DFT results

Q: What does r2SCAN give for the Ag-Zn pair (Ag_Zn–Zn_i) in wurtzite ZnO [#186] (charge +1, atom: Zn with 4 O at 1.88 to 2.07 Å, 1 Ag at 2.40 Å and 3 Zn at 2.61 to 2.70 Å, part of the defect)?
A: The ground-state Bader charge of Zn is 1.21 e and the shift in the QTAIM atomic charge of Zn from its value in the defect-free crystal is -0.06 e.

Q: What does r2SCAN give for an oxygen–zinc divacancy (V_O–V_Zn) in Ga1 In1 O4 Zn1 [#10] (Ga and Zn ordered in rows, charge 0, on the O site with 2 Ga at 1.88 to 2.15 Å and 2 Zn at 1.97 Å, atom: Zn with 4 O at 1.92 to 2.13 Å, 2.2 Å from the defect)?
A: The ground-state Bader charge of Zn is 1.29 e and the shift in the QTAIM atomic charge of Zn from its value in the defect-free crystal is -0.04 e.